| crystal | symmetry | system | functional | remark | result | observed |
|---|---|---|---|---|---|---|
| Ga2In4As3Sb3 | Cm | - | PET-MAD-S 1.6 (machine-learned potential) | - | shear modulus (Hill average) 25.29 GPa; Young's modulus (Hill average) 64.82 GPa; highest zone-centre vibration of the computed cell 239.0 cm⁻¹ | - |
| SnZnSb2 | - | slab cut parallel to the (110) plane, about 9 Å thick | PBE+D3 | - | ionization energy 4.48 eV | - |
| GaAgSeS | I212121 | - | PBEsol | - | density 5.271 g/cm³; mean distance to the nearest neighbour 2.390 Å; lattice constant a 5.693 Å; lattice constant b 5.878 Å; lattice constant c 10.87 Å; mean distance from S to its 4 nearest neighbours 2.408 Å | - |
| Mg3ZnO4 | P4/mmm | (110) surface, 8.5 Å film | MACE-MPA-0 (machine-learned potential) | - | surface energy 0.70 J/m2 | - |
| HgTe | P3221 | I substituting for Te, 1 in 12 | r²SCAN+D4 | doubtful: it includes the strain energy of another functional's geometry | substitution energy 0.04 eV | - |
| diamond cubic Si | - | - | SCAN | - | computed widest gap near the Fermi level 0.826 eV; computed gap between filled and empty levels 0.826 eV | band gap = 1.11 eV (cubic) |
| Heusler-type Mn3Si | - | (110) facet, 8.0 Å film | r2SCAN | doubtful | work function 4.58 eV | - |
| Si7C4Ge3 | R3m | P on the C site (site 4 of 4), 8.33% P | PBE | - | lattice constant a 3.395 Å; lattice constant c 62.15 Å; mean distance from the doped site to its 4 nearest neighbours 2.303 Å; change in volume per atom 4.279 % | - |